First-principles data

When ScSb3Te6 (R-3m) (temperature: 900, carriers: electrons, doping: 19) is calculated with r2SCAN, the ratio of the maximum n-type power factor along the best axis to the worst-axis power factor at the same carrier concentration (AMSET, 900 K) is 15.4, the peak n-type ZT at 900 K with an assumed lattice thermal conductivity is 0.98, the deformation potential Ξ of the conduction band is 0.4 eV and the ε$_∞$ (AMSET input) is 21.3.